DFT results

formula, symmetry, system, functional, cell volume per atom [Å³ per atom]
wurtzite Si0.5Ge0.5, -, +1.2% uniaxial strain along [11-20], PET-OMAD-S (machine-learned potential), 21.3
GeSi2, P-3m1, -3.6% biaxial strain in the (0001) plane, PBEsol, 19.9
Ni2CuIn, F-43m, -, PBEsol, 12.9
AgPt3Au2, C2, -0.8% biaxial strain in the (001) plane, r2SCAN, 16.2